Simulation summary

Ni_Si at the C core of the vacancy-type Frank partial in SiC (P6$_{3}$mc) (4H polytype, Burgers vector 1/4[0001], line along ⟨11-20⟩, fault plane (0001), lowest core structure found, one defect per 12.3 Å of line) was studied in HSE06 on r2SCAN geometries (remark: the same calculation in r2SCAN missed its lab check in Si; the core shifts or is rebuilt, so it depends on the defects' spacing; an electronic state is unsure), where its defect–dislocation binding energy at E$_{F}$ = E$_{V}$ + 0.74 eV, positive for attraction equals 2.95 eV and its defect–dislocation binding energy at E$_{F}$ = E$_{V}$ + 2.27 eV, positive for attraction equals 1.07 eV.